Simulation summary

compound & space group & case & theory & remark & substitution energy [eV] \\
\hline
Al$_{4}$HfZrC$_{5}$ & R3m & point defect P$_{C}$ (site 4 of 5), site fraction 1/15 & DFT-r2SCAN & - & 0.2 \\
Pb$_{2}$Sn$_{4}$S$_{3}$Se$_{3}$ & Pm & point defect P$_{Se}$ (site 1 of 3), site fraction 1/6 & r2SCAN+rVV10 & doubtful & 1.2 \\